DFT results

Calculations on Li2PbGeSe2S2 (C2) with r2SCAN shifted to the HSE06 gap yield a long-wavelength refractive index of 2.63, an ion-clamped dielectric constant of 6.90, a refractive index at 589 nm of 2.90, a birefringence in the long-wavelength limit of 0.087, a birefringence at a wavelength of 589 nm of 0.164 and a direct optical absorption onset E_onset at 1 μm⁻¹ of 2.83 eV.

Calculations on FeLaGeN (P4/nmm, tetragonal) with r2SCAN yield an unscreened plasma frequency of 3.31 eV, a Fermi velocity vF (rms) of 4.60 ×10⁵ m/s, a ρ0λ product of 21.5 ×10⁻¹⁶ Ω m², a lowest free-carrier plasma energy of 2.05 eV, a maximum plasma frequency of 3.79 eV and a ρ × λ (best axis) of 16.3 ×10⁻¹⁶ Ω m².